rVV10 gives a (100) film of InSb (about 12 Å thick) a density of states within about 0.2 eV of the Fermi level of 0.353 states/eV per atom.
LDA gives a freestanding sheet of Zr$_2$TiSSe$_5$ (space group Cm, #8) (thickness of 2 layers) (remark: doubtful) a density of states within about 0.2 eV of the Fermi level of 0.138 states/eV per atom.